First-principles data

transition-state theory on r2SCAN+rVV10 run on (101)-oriented α-cristobalite SiO2 capped with 4.9 Cl atoms per nm² of surface, methoxo(methyl)bis(methylcyclopentadienyl)hafnium adsorbed, 1.63 nm² cell (remark: not checked against measurements) finished: log10 of the rate constant of molecular desorption in s⁻¹ (150 °C) = 12.0
HSE06-D3(BJ)//r2SCAN+rVV10 run on Cu2O(100) with 5.6 bridging OH per nm² (a model of copper's native oxide), carrying the product of O-H* + Mo(MeCp)(CO)2(NO) → O-Mo(CO)2(NO)* + MeCpH, reaction Mo(CO)2(NO)* + H2 → Mo(CO)(NO)(H2)* + CO, 1.43 nm² cell (remark: not checked against measurements; the reference surface relaxed to a lower form; the surface rearranged as it relaxed) finished: reaction energy (from the separated reactants to the adsorbed products) = 1.08 eV, reaction energy (from the separated reactants to the separated products) = 1.35 eV, desorption energy of the gaseous product = 0.27 eV
rev-vdW-DF2//r2SCAN+rVV10 run on H/Si0.5Ge0.5(100)-(2×1) (two H per dimer, one on each atom), reaction Ge-H* + MoF6 → Ge-MoF5* + HF, 1.22 nm² cell (remark: r2SCAN+rVV10 missed its lab check on barriers; a higher saddle may lie on the way; an electron probably moves on adsorption; one random arrangement of the alloy; the path was followed in a higher electronic state) finished: activation barrier (from the adsorbed state) = 1.46 eV
ωB97M-V//r2SCAN+rVV10 run on amorphous WO3 with 4.1 OH per nm² (a model of tungsten's native oxide), H2 adsorbed on a full inhibitor layer of ethanol (bound by EtOH + OH* → C2H5O* + H2O; 3.4 per nm²), 1.46 nm² cell (remark: r2SCAN+rVV10 missed its lab check on layers' densities and losses; one patch of a glass that a learned potential made) finished: molecular adsorption energy (negative if bound) = -0.12 eV
transition-state theory on optB88-vdW//r2SCAN+rVV10 run on GaN(0001) with 3/4 ML OH and 1/4 ML H2O on the top-layer Ga atoms, reaction O-H* + MoF6 → O-MoF5* + HF, 1.05 nm² cell, gas at 10 Pa (remark: r2SCAN+rVV10 missed its lab check on sticking probabilities; a higher saddle may lie on the way; includes a surface proton's move; the polar slab has an unscreened field; the slab has a lower form) finished: log10 of the net rate per site in s⁻¹, ignoring competing reactions (150 °C) = 4.2, log10 of the net rate per site in s⁻¹, ignoring competing reactions (250 °C) = 4.2, log10 of the net rate per site in s⁻¹, ignoring competing reactions (350 °C) = 4.2, log10 of the net rate per site in s⁻¹, ignoring competing reactions (450 °C) = 4.1
transition-state theory on rev-vdW-DF2//r2SCAN+rVV10 run on hydroxylated monoclinic ZrO2(-111) facet bearing 4.5 bridging OH groups per square nanometer, tricarbonyl(trimethylenemethane)ruthenium adsorbed on a full inhibitor layer of ethanol (bound by EtOH + OH* → C2H5O* + H2O; 4.5 per nm²), less one molecule per cell,, 1.33 nm² cell (remark: not checked against measurements; with estimated vibrations) finished: Arrhenius activation energy of molecular desorption (250 °C) = 0.66 eV, log10 of the rate constant of molecular desorption in s⁻¹ (150 °C) = 9.6, log10 of the rate constant of molecular desorption in s⁻¹ (250 °C) = 11.1, log10 of the rate constant of molecular desorption in s⁻¹ (350 °C) = 12.1
transition-state theory on r2SCAN+rVV10 run on bare amorphous HfO2, reaction [C6H5N]H* + MoO2Cl2 → [C6H5N]MoO2Cl* + HCl at a full inhibitor layer of aniline (bound by aniline → C6H6N* + H*; 1.7 per nm²), less one molecule per cell,, 1.19 nm² cell, gas at 10 Pa (remark: not checked against measurements; one patch of a glass that a learned potential made; the reference layer relaxed to a lower form; with estimated vibrations) finished: log10 of the reaction probability per collision (400 °C) = 0.0
optB88-vdW//r2SCAN+rVV10 run on hydroxylated hexagonal La2O3(0001) slab with a surface OH concentration of 10.0 nm⁻², MoO2Cl2 adsorbed on a full inhibitor layer of butanethiol (bound by BuSH + OH* → C4H9S* + H2O; 5.8 per nm²), less one molecule per cell,, 1.20 nm² cell (remark: not checked against measurements; the slab has a lower form; the surface has many forms, and lower ones may exist) finished: molecular adsorption energy (negative if bound) = -0.71 eV
r2SCAN+rVV10 run on uncovered cubic TaN(100) in a distorted form, reaction Hf(NMe2)4 → C8H23HfN4* + H* (by C-H scission, on the surface's metal atoms; Hf(NMe2)4 = tetrakis(dimethylamido)hafnium) at a full inhibitor layer of ethanol (bound by EtOH → C2H5O* + ½ H2; 7.8 per nm²), less one molecule per cell,, 1.54 nm² cell (remark: not checked against measurements; its electronic state is in doubt; the ideal slab's distortion is peculiar to this cell) finished: activation barrier (from the adsorbed state) = 2.44 eV
r2SCAN+rVV10 run on 0.50 ML O/W(110) in the (2×1) phase (3-fold hollow sites), reaction [C4H9S]* + HfCl4 → Cl* + [C4H9S]HfCl3 at a full inhibitor layer of butanethiol (bound by BuSH → C4H9S* + ½ H2; 5.3 per nm²), 1.70 nm² cell (remark: not checked against measurements; from a constrained structure, not a true saddle) finished: transition-state energy (relative to the separated reactants) = 3.95 eV, activation barrier (from the adsorbed state) = 4.36 eV
transition-state theory on optB88-vdW//r2SCAN+rVV10 run on bare Ru(0001) surface, reaction Cu(dmap)2 → C10H23CuN2O2* + H* (by C-H scission; Cu(dmap)2 = bis(1-dimethylamino-2-propoxo)copper), 1.57 nm² cell, gas at 10 Pa (remark: r2SCAN+rVV10 missed its lab check on sticking probabilities; other bonds change too; the adsorbed molecule has a nearly broken bond) finished: Arrhenius activation energy of the reaction from the adsorbed state (250 °C) = 0.73 eV, log10 of the rate constant of the reaction from the adsorbed state in s⁻¹ (250 °C) = 5.5
transition-state theory on optB88-vdW//r2SCAN+rVV10 run on 0.50 ML O/Mo(110) in the (2×1) phase (3-fold hollow sites), reaction Ru(tmm)(CO)3 → Ru(tmm)(CO)2* + CO* (Ru(tmm)(CO)3 = tricarbonyl(trimethylenemethane)ruthenium) at a full inhibitor layer of (dimethylamino)trimethylsilane (bound by SiMe3(NMe2) → SiC3H9* + C2H6N*; 1.1 per nm²), less one molecule per cell,, 1.82 nm² cell, gas at 10 Pa (remark: not checked against measurements; the product can fall back, so it assumes a further step that takes 1 s; with estimated vibrations) finished: log10 of the net rate per site in s⁻¹, ignoring competing reactions (150 °C) = -4.8, log10 of the net rate per site in s⁻¹, ignoring competing reactions (250 °C) = -6.8, log10 of the net rate per site in s⁻¹, ignoring competing reactions (350 °C) = -8.1
r2SCAN+rVV10 run on wurtzite-structure (B4) CoO(0001) with 5.7 bridging OH per nm², standing in for the native oxide of cobalt, reaction Ru(tmm)(CO)3 → Ru(tmm)(CO)2* + CO (Ru(tmm)(CO)3 = tricarbonyl(trimethylenemethane)ruthenium) at a full inhibitor layer of butylphosphonic acid (bound by BuPO3H2 → PC4H10O3* + H*; 2.8 per nm²), 1.40 nm² cell finished: reacting Ru-O distance at the transition state = 2.82 Å, reacting Ru-C distance at the transition state = 3.03 Å
transition-state theory on ωB97M-V//r2SCAN+rVV10 run on Si(100)-(2×1) surface with one NH2 and one H per dimer and all NH2 groups aligned on one side of the row, MoO2Cl2 adsorbed, 1.18 nm² cell (remark: not checked against measurements) finished: Arrhenius activation energy of molecular desorption (250 °C) = 1.16 eV, log10 of the rate constant of molecular desorption in s⁻¹ (150 °C) = 5.1, log10 of the rate constant of molecular desorption in s⁻¹ (250 °C) = 7.7, log10 of the rate constant of molecular desorption in s⁻¹ (350 °C) = 9.5, log10 of the rate constant of molecular desorption in s⁻¹ (450 °C) = 10.8
r2SCAN+rVV10 run on bare Cu(111) surface, trihydrido(trimethylamine)aluminium adsorbed on a full inhibitor layer of aniline (bound by aniline → C6H6N* + ½ H2; 5.4 per nm²), 1.48 nm² cell finished: shortest distance from the molecule's H to an inhibitor's H = 2.32 Å, height of the precursor's Al above the undisturbed layer's top heavy atom = 3.7 Å, net Bader charge of the adsorbed molecule = 0.01 e
r2SCAN+rVV10 run on clean TiSi2(001) with the C54 structure, reaction C6H6N* + H2 → aniline + H* at a full inhibitor layer of aniline (bound by aniline → C6H6N* + H*; 4.5 per nm²), 1.57 nm² cell (remark: this method missed its lab check on layers' densities and losses; the slab has a lower form) finished: activation barrier (from the adsorbed state) = 1.04 eV, transition-state energy (relative to the separated reactants) = 0.84 eV